Calculated properties

Within HSE06+D3, a two-dimensional structure of monoclinic Sn3Ge2S2Se8 (space group Cm, #8) (2L) is found to have a calculated E_gap of 1.04 eV. Within r2SCAN meta-GGA, the (010) surface of Ba3CuIn (space group C2/m) (8.6 Å film) is found to have a calculated E_gap of 0.00 eV. GdIn (space group R-3m) was studied in mBEEF, where its calculated E_gap equals 0.00 eV. The (11-20) surface of Sc2AuGa3 (space group P3m1) (6.5 Å film) was studied in HSE06 hybrid DFT, where its calculated E_gap equals 0.00 eV. A (100) film of Ba3Al2GeSi (about 11 Å thick (on the ordered crystal's own axes), with Mg for the outermost Al) was studied in HSE06 hybrid DFT, where its calculated E_gap equals 0.00 eV. Within DFT (PBEsol), CaCoNi2Ga4 (space group R-3m) is found to have a calculated E_gap of 0.00 eV. the hexagonal ScMoC2(11-20) surface (space group P6_3/mmc, #194) (d_slab = 7.8 Å) was studied in mBEEF, where its calculated E_gap equals 0.00 eV. monoclinic BiIn2Sb3Te9 (space group Cm, #8) was studied in r2SCAN+D3(BJ) (remark: doubtful: the gap is so narrow that the bands may be crossed or inverted), where its calculated E_gap equals 0.12 eV. the monoclinic Pb3Se2Te(1 1 0) surface (space group P2/m, #10) (d_slab = 7.6 Å) was studied in HSEsol, where its calculated E_gap equals 1.19 eV. Within HLE17, the monoclinic GaAlBAs3(0 1 0) surface (space group Cm, #8) (d_slab = 5.6 Å) is found to have a calculated E_gap of 0.87 eV. The (100) surface of Pt2Sn (space group I4/mmm) (5.9 Å film) was studied in HSEsol, where its calculated E_gap equals 0.00 eV. monoclinic NiPdPt6Ge4 (space group Pm, #6) was studied in HSE06 hybrid DFT, where its calculated E_gap equals 0.00 eV. the monoclinic ScBi2S4Cl(0 1 0) surface (space group C2/m, #12) (d_slab = 3.9 Å) was studied in r2SCAN+D3(BJ)-ATM, where its calculated E_gap equals 2.68 eV. tetragonal Cr12FeRu2 (space group I4/m, #87) was studied in TM, where its calculated E_gap equals 0.00 eV. Within r2SCAN meta-GGA, the tetragonal LaRuNAs(1 0 0) surface (space group P4/nmm, #129) (d_slab = 4.0 Å) is found to have a calculated E_gap of 0.00 eV. Within v2-sregTM, a film, in (100) orientation, of YPd2Si2 (thickness of about 8 Å, with substitution of the outermost Pd by Au) is found to have a calculated E_gap of 0.00 eV.